Computed values

Formula & Space group & Method & Result \\
\hline
MnNiCsCl$_{6}$ & C2 & r2SCAN+U+rVV10 & closest Mn–Cl contact distance 2.32 Å; closest Ni–Cl contact distance 2.35 Å; closest Cs–Cl contact distance 3.41 Å \\
In$_{3}$Rh$_{4}$Ta & P4/mmm & r²SCAN & closest Ta–Rh contact distance 2.73 Å; closest Rh–In contact distance 2.77 Å \\